We ran r²SCAN+rVV10 on tetragonal Sn₂Tl₂Rb(100) surface [I4/mmm, no. 139] and found that its work function is 3.54 eV. When hexagonal PbZr₂C(101̄2) surface [P6₃/mmc, no. 194] is calculated with r2SCAN meta-GGA, the work function is 3.30 eV. We ran r2SCAN meta-GGA on the (105) surface of Nd5AsSe4 [Immm] and found that its work function is 2.66 eV. When orthorhombic Zn₂Cu₆Ge(010) surface [Cmcm, no. 63] is calculated with r2SCAN meta-GGA, the work function is 4.60 eV.